Simulation summary

| formula | space group | case | method | largest atomic shift in the host crystal [Å] |
|---|---|---|---|---|
| Sc4Sb3Te | Cmmm | neutral interstitial boron atom, 32-atom cell | DFT (r2SCAN) | 0.332 |
| Y6AlTe2 | P-62m | neutral tellurium interstitial, 27-atom cell | DFT (r2SCAN) | 1.182 |
| ZrMoN2 | P-6m2 | neutral molybdenum interstitial, 32-atom cell | DFT (r2SCAN) | 1.161 |
| InAlI4 | P2_1/m | neutral indium interstitial, 24-atom cell | r2SCAN+rVV10 | 0.830 |
| Mg2La3Pt2AuIn | Amm2 | neutral lanthanum interstitial, 36-atom cell | DFT (r2SCAN) | 2.928 |
| In2Al3P4Sb | Cm | neutral phosphorus interstitial, 30-atom cell | DFT (r2SCAN) | 1.019 |
| Sr2PbGe2 | Cmmm | neutral Ge-on-Pb antisite, 30-atom cell | DFT (r2SCAN) | 0.236 |
| BaPbOsO6 | P312 | neutral barium interstitial, 27-atom cell | DFT (r2SCAN) | 1.959 |
| BaCuO2 | P3121 | neutral O interstitial, 36-atom cell | DFT (r2SCAN) | 0.214 |
| CdHgZnS3 | P3m1 | neutral interstitial copper atom, 24-atom cell | DFT (r2SCAN) | 0.661 |
| Cd2Zn4S5Se | Cm | neutral interstitial lithium atom, 36-atom cell | DFT (r2SCAN) | 0.119 |
| TlAsTe2 | R3m | neutral interstitial copper atom, 28-atom cell | DFT (r2SCAN) | 0.747 |
| MgNiO3 | R-3 | neutral oxygen interstitial, 40-atom cell | DFT (r2SCAN) | 0.755 |
| Sc2TaNbO8 | C2 | neutral oxygen monovacancy (site 2 of 4), 24-atom cell | hybrid DFT (HSE06) | 0.387 |
| CaLa4Te5 | I4/m | neutral interstitial nitrogen atom, 30-atom cell | DFT (r2SCAN) | 0.410 |
| TaVRh6 | P4/mmm | neutral interstitial hydrogen atom, 32-atom cell | DFT (r2SCAN) | 0.159 |